Calculated properties

According to LDA on r²SCAN+rVV10 geometries, an unsupported 6-cation-layer (111) slab cleaved from ferroelectric o-ZrO2 (Pca21) (polar axis c, with 1 × (OH⁻ added on the positive face and H⁺ added on the negative face), doped with 1 Ge for Zr per 46 Å² cell, dopants in the middle layers) (remark: not checked against measurements) has a solution energy (taking up rutile GeO2 and giving off monoclinic ZrO2) of 1.140 eV per Ge.